DFT results

crystal	symmetry	theory	n(E ⊥ c) at 589 nm	n (E ∥ c, λ = 589 nm)
tetragonal Cu2CdO4	I41/amd, #141	r²SCAN shifted to the HSE06 gap	2.80	2.02